DFT results

With DFT (r2SCAN), we obtain for an O atom (bonded to 2 In and 2 Ga; 3.10 Å from the defect) at an O vacancy holding one H (charge +1; as H on metal; the missing O was bonded to 2 In and 1 Ga; nearest metals Ga at 1.9 Å, In at 2.7 Å, Ga at 3.0 Å, Ga at 3.2 Å and In at 3.2 Å) in amorphous In-Ga-O with In:Ga = 1:2 (remark: such values missed their lab check; a learned potential made the glass) an electric quadrupole coupling constant C_Q of the O-17 nucleus of 3.02 MHz and an electric-field-gradient (EFG) asymmetry η of 0.31.

Calculations on an O atom (bonded to 2 In and 1 Ga; 3.73 Å from the defect) at interstitial H (charge -1; as H on metal; nearest metals Zn at 1.7 Å, In at 1.9 Å, In at 2.7 Å, In at 3.3 Å and Ga at 3.3 Å) in amorphous multicomponent oxide with In, Ga and Zn cations in a mole ratio of 5:1:3 with LAK on r2SCAN geometries (remark: such values missed their lab check; a learned potential made the glass; usually not the lowest form at this charge) yield an electric quadrupole coupling constant C_Q of the O-17 nucleus of 5.08 MHz.

With DFT (r2SCAN), we obtain for an O atom (bonded to 4 In; 3.34 Å from the defect) at an O vacancy (charge 0; the missing O was bonded to 4 In; nearest metals In at 1.8 Å, In at 2.1 Å, In at 2.3 Å, In at 2.7 Å and Ga at 3.7 Å) in amorphous In-Ga oxide (In:Ga = 2:1) (remark: such values missed their lab check; a learned potential made the glass) an electric quadrupole coupling constant C_Q of the O-17 nucleus of 2.27 MHz and an electric-field-gradient (EFG) asymmetry η of 0.86.

Calculations on an O atom (bonded to 3 Ga; 3.27 Å from the defect) at an O vacancy holding one H (charge -1; as H on metal; the missing O was bonded to 1 In, 1 Ga and 1 Zn; nearest metals Zn at 1.5 Å, Ga at 1.8 Å, In at 2.0 Å, Ga at 2.7 Å and Zn at 3.5 Å) in amorphous multicomponent oxide with In, Ga and Zn cations in a mole ratio of 2:1:1 with HSE06 on r2SCAN geometries (remark: such values missed their lab check; a learned potential made the glass; the structure isn't a minimum in HSE06; it may ionize in a larger cell; metals trap two of the electrons, and in HSE06 such forms are almost never as stable as charge +1) yield an electric quadrupole coupling constant C_Q of the O-17 nucleus of 4.31 MHz.

With HSE06 on r2SCAN geometries, we obtain for an O atom (bonded to 3 Ga; 2.46 Å from the defect) at interstitial H (charge -1; as H on metal; nearest metals Ga at 1.5 Å, Ga at 2.6 Å, Ga at 2.8 Å, Ga at 3.1 Å and Zn at 3.1 Å) in amorphous Ga-Zn-O with Ga:Zn = 2:1 (remark: such values missed their lab check; a learned potential made the glass; usually not the lowest form at this charge; includes a lasting rearrangement of the glass) an electric quadrupole coupling constant C_Q of the O-17 nucleus of 6.11 MHz.

With LAK on r2SCAN geometries, we obtain for an O atom (bonded to 1 In and 2 Ga at 1.81 to 2.12 Å) in amorphous In-Ga-O with In:Ga = 1:5 (no defects, quench #8) (remark: such values missed their lab check; a learned potential made the glass) an electric quadrupole coupling constant C_Q of the O-17 nucleus of 5.16 MHz.

Calculations on an O atom (bonded to 2 In and 2 Zn at 1.95 to 2.21 Å) in amorphous In-Zn-O with In:Zn = 2:1 (no defects, quench #5) with r2SCAN with semicore states (remark: such values missed their lab check; a learned potential made the glass) yield an electric quadrupole coupling constant C_Q of the O-17 nucleus of 1.63 MHz.

Calculations on an O atom (bonded to 2 In, 1 Ga and 1 Zn; 3.61 Å from the defect) at interstitial H (charge -1; as a hydroxyl; nearest metals Zn at 2.4 Å, Ga at 2.6 Å, In at 2.7 Å, In at 2.8 Å and Ga at 3.0 Å) in amorphous multicomponent oxide with In, Ga and Zn cations in a mole ratio of 2:3:1 with LAK on r2SCAN geometries (remark: such values missed their lab check; a learned potential made the glass; it may ionize in a larger cell; metals trap two of the electrons, and in HSE06 such forms are almost never as stable as charge +1) yield an electric quadrupole coupling constant C_Q of the O-17 nucleus of 2.18 MHz.

Calculations on an O atom (bonded to 1 Ga and 3 Zn; 3.55 Å from the defect) at an O vacancy (charge +2; the missing O was bonded to 2 Ga and 2 Zn; nearest metals Zn at 2.1 Å, Ga at 2.5 Å, Zn at 2.5 Å, Ga at 3.3 Å and Ga at 3.3 Å) in amorphous multicomponent oxide with In, Ga and Zn cations in a mole ratio of 1:3:6 with LAK on r2SCAN geometries (remark: such values missed their lab check; a learned potential made the glass; includes a lasting rearrangement of the glass) yield an electric quadrupole coupling constant C_Q of the O-17 nucleus of -2.85 MHz.

With DFT (r2SCAN), we obtain for an O atom (bonded to 2 Ga and 1 Zn; 3.29 Å from the defect) at an O vacancy with one H 2.4 Å away (charge -1; as H on metal; the missing O was bonded to 1 Ga and 2 Zn; the metals nearest to the vacant site are Ga at 1.4 Å, Zn at 1.6 Å, Zn at 1.7 Å, Ga at 3.3 Å and Ga at 3.4 Å) in amorphous Ga-Zn-O with Ga:Zn = 1:1 (remark: such values missed their lab check; a learned potential made the glass; metals trap two of the electrons) an electric quadrupole coupling constant C_Q of the O-17 nucleus of 3.84 MHz and an electric-field-gradient (EFG) asymmetry η of 0.80.

With r2SCAN with semicore states, we obtain for an O atom (bonded to 4 Ga at 1.96 to 2.11 Å) in amorphous Ga$_{2}$O$_{3}$ (no defects, quench #7) (remark: such values missed their lab check; a learned potential made the glass) an electric quadrupole coupling constant C_Q of the O-17 nucleus of -1.25 MHz.

With HSE06 on r2SCAN geometries, we obtain for an O atom (bonded to 2 In and 1 Ga; 2.68 Å from the defect) at interstitial H (charge -1; as H on metal; nearest metals Ga at 1.5 Å, Ga at 1.7 Å, Ga at 2.9 Å, In at 3.0 Å and In at 3.3 Å) in amorphous In-Ga oxide (In:Ga = 1:1) (remark: such values missed their lab check; a learned potential made the glass; usually not the lowest form at this charge) an electric quadrupole coupling constant C_Q of the O-17 nucleus of 4.37 MHz.